Calculated properties

GGA-PBEsol run on NiCu3Ga4Al4 in #215 finished: shear modulus = 50 GPa, Young's modulus = 129 GPa